RPBE gives pseudomorphic Pt on Os(0001) (remark: the same calculation in r2SCAN+rVV10 missed its lab check on wetting) an energy per atom to add monolayer 1 from the unstrained bulk metal (negative if it wets) of -0.66 eV, an energy per atom to add monolayer 2 from the unstrained bulk metal of 0.00 eV, an energy per atom to add monolayer 3 from the unstrained bulk metal of 0.08 eV, a change in surface energy from the first monolayer, against the bulk metal of -1.61 J/m², a binding energy per atom of the first monolayer against free atoms (positive if bound) of 5.49 eV and an energy per atom to bury the first monolayer under the substrate's top layer of 1.16 eV.
HSE06 predicts that the vacancy-O pair (V_N–O_N) in GaN (lowest-energy structure taken separately for each charge) (remark: not checked against measurements) has a lowest principal value of the elastic dipole (positive if it expands the crystal) (charge +1, Fermi level at the valence band top) of -4.5 eV, a middle principal value of the elastic dipole (positive if it expands the crystal) (charge +1, Fermi level at the valence band top) of -3.4 eV and a highest principal value of the elastic dipole (positive if it expands the crystal) (charge +1, Fermi level at the valence band top) of 5.1 eV.
r2SCAN-D4//ωB97X-D3(BJ) gives the gas-phase electron-impact dissociative ionization e + PHBr2 → PHBr⁺ + Br + 2e (remark: not checked against measurements) a thermochemical threshold energy at 0 K of 11.76 eV.
transition-state theory on ωB97M-V//r2SCAN+rVV10 predicts that butanethiol adsorbed on β-Si3N4(0001) with 6.0 Si-H and 6.0 NH per nm² (1.50 nm² cell) (remark: not checked against measurements) has a Arrhenius activation energy of molecular desorption (250 °C) of 0.52 eV, a log10 of the rate constant of molecular desorption in s⁻¹ (150 °C) of 10.4, a log10 of the rate constant of molecular desorption in s⁻¹ (250 °C) of 11.7, a log10 of the rate constant of molecular desorption in s⁻¹ (350 °C) of 12.4 and a log10 of the rate constant of molecular desorption in s⁻¹ (450 °C) of 13.0.